Task: estimate the DFT-PBEsol result for the (100) surface of IrO2 [P42/mnm] (6.7 Å film) (remark: doubtful: the cells may differ in a second way, such as a distortion that only some of them made, so their differences needn't come from the stated change).
Answer: work function Φ 6.2 eV

Task: estimate the DFT-PBEsol result for the (100) tetragonal AlCuNi₂ surface [I4/mmm, no. 139] (3.7 Å thin film).
Answer: computed energy gap 0.0 eV

Task: estimate the DFT-PBEsol result for a neutral Ti-on-As antisite in Ti6AuAs2 [P31m] (27-atom cell).
Answer: N(E) within ~0.4 eV of E_F 0.964 states/eV per atom

Q: What does DFT-PBEsol give for Ir substituting for Al in B2 CoAl [Pm-3m] (1 in 16)?
A: The N(E) within ~0.4 eV of E_F is 0.683 states/eV per atom.

Task: estimate the PET-MAD-S 1.6 (machine-learned potential) result for tetragonal Ti₅WZn₂ [I4/mmm, no. 139].
Answer: heat of formation -0.1 eV atom⁻¹

Q: What does DFT-PBEsol give for Y replacing Ca in monoclinic CaFMgO₄V [C2/c, no. 15] (1-in-4 replacement)?
A: The computed widest band gap in the vicinity of the Fermi level is 3.743 eV and the computed E_LUMO − E_HOMO is 0.000 eV.

Task: estimate the hybrid DFT (HSE06) result for V8AlGe2 [C2/m].
Answer: N(E) within ~0.4 eV of E_F 0.471 states/eV per atom

Task: estimate the hybrid DFT (HSE06) result for the (001) tetragonal As₅ScY₄ surface [I4/m, no. 87] (8.5 Å thin film).
Answer: work function Φ 4.0 eV